Calculated properties

iPr-amd adsorbed on Cu(111), iPr-amd: N,N'-diisopropylacetamidinate by rev-vdW-DF2 -> shortest bond from adsorbate N to surface Cu 1.97 Å, longest C-C bond length within the adsorbate 1.53 Å, longest C-N bond length within the adsorbate 1.48 Å